When a pair made of an Au substitutional and the Na interstitial in Si (charge +1, spin 1/2, about Cs symmetry) is calculated with HSE06 hybrid DFT (remark: the ground state is unsure), the net spin on all the Au atoms is 0.16 electrons, the net spin on all the Na atoms is 0.01 electrons and the net spin on all the Si atoms is 0.83 electrons.